crystal & symmetry & case & method & remark & result \\
\hline
silver nitrate & R-3c & neutral missing oxygen atom, 30 atoms per supercell, pure elements as reference & BEEF-vdW & doubtful: it includes the strain energy of another functional's geometry & E_form 1.01 eV \\
Cu2PS4 & I-42m & arsenic at the phosphorus position, 1-in-8 replacement & r2SCAN & - & energy of substitution 0.98 eV \\
WMoSTe3 & P21/m & - & LDA & doubtful: it includes the strain energy of another functional's geometry & ΔHf -0.32 eV atom⁻¹ \\
GdCuO2 & R-3m & - & SevenNet-l3i5 (machine-learned potential) & - & elastic stiffness c44 12.59 GPa; isotropic Poisson ratio (VRH) 0.378 \\
TlInBr3 & R3 & mercury at the indium position (site 2 of 2), 1-in-6 replacement & AM05 & doubtful: the moment doesn't fit the electron count, so bands are partly filled on this k-mesh & total magnetic moment per cell 0.555 μB; largest local spin magnetic moment μ_spin 0.126 μB \\
LaNiO3 & R-3c & tellurium at the nickel position, dopant: Te, 25% & PBEsol+DMFT & - & max. long-lived d moment (PM state) 1.847 μB; largest instantaneous d-shell magnetic moment 1.895 μB \\
Na4CuAgCl6 & Cmmm & - & PBEsol & - & average distance from Cu to its 6 nearest neighbors 2.630 Å \\
Ta5W4Pd & P4/mmm & - & EAM (force field) & - & VRH shear modulus G 89.74 GPa; E_Hill 237.6 GPa; elastic stiffness c11 315.8 GPa; elastic stiffness c12 177.7 GPa; elastic stiffness c13 182.7 GPa; elastic stiffness c33 305.2 GPa \\
Sc2Co2Si & Immm & (100) surface plane, 5.6-Å-thick slab & r2SCAN & - & surface energy γ 1.91 J m-2 \\
YZnPO & C2/m & - & r2SCAN & - & computed band gap 1.58 eV \\
epsilon-ditungsten carbide & - & - & LDA & - & electronic density of states near the Fermi level (within about 0.4 eV) 0.556 states/eV per atom \\
Fe3Pt4PdNi4 & Pm & neutral missing nickel atom (next to 4 Fe, 4 Ni, 2 Pd and 2 Pt), 24 atoms per supercell, pure elements as reference & PBEsol & - & E_form 1.71 eV \\
Mg4Au3Cu & R-3m & neutral Mg-on-Cu antisite, 32-atom cell, from the pure elements & r2SCAN & - & E_form -0.09 eV \\
ZnAl3 & P4/mmm & - & PBEsol & - & electronic density of states near the Fermi level (within about 0.2 eV) 0.401 states/eV per atom \\
In3Ga2Al2P7 & R3m & neutral missing gallium atom (site 1 of 2), 42 atoms per supercell, pure elements as reference & HSE06 & doubtful: it includes the strain energy of another functional's geometry & E_form 4.06 eV \\
Au8Ag2InGa & C2/m & - & HSE06 & - & cell volume per atom 17.7 Å³ per atom \\